- elpasolite CoNaRb2F6: DFT-PBE net magnetization 0.40 μB per atom
- CdI2-type FeBr2, sheet, 3 layers thick: DFT-r2SCAN net magnetization 1.33 μB per atom